Calculations on an O vacancy with added H and OH near the interface of SiO2 on Si(001) (model 2) (0.8 Å from interface 1 on the Si side) with TASK (remark: one site in one model; a metastable level in HSE06; a lower structure may be missing; the same calculation in HSE06 missed its lab check) yield an ε(+2/+1) − E_VBM, Si of 0.04 eV.